compound & space group & case & theory & theoretical smallest direct gap [eV] \\
\hline
Rb$_3$Ag$_3$Sb$_2$ & R$\bar{3}$m, #166 & - & DD-RSH-CAM & 2.145 \\
BNbO4 & F-43m & - & WC & 4.563 \\
SrCaGe$_2$Se$_4$ & P2/m, #10 & +2.4% biaxial strain in the (001) plane, other dimensions held & DD-r2SCANH & 2.080 \\
Ba$_4$Ge$_2$SeS$_7$ & P1, #1 & on the lattice of Ba4Si2SeS7 & RS-DDH & 3.659 \\